Computed values

Task: estimate the PBEsol-1/2 result for T′-neodymium cuprate (geometry: r2SCAN+U) (remark: 4f levels left out).
Answer: computed band-gap energy 0.41 eV